Calculations on tetragonal Ag2InS2I [I-4m2] with r²SCAN+rVV10, an upper bound yield a barrier to reversing the polarisation of 0.0 meV per atom.
Calculations on monoclinic PbGe2Se2S [Cc] with r²SCAN+rVV10 yield a barrier to reversing the polarisation of 37.0 meV per atom.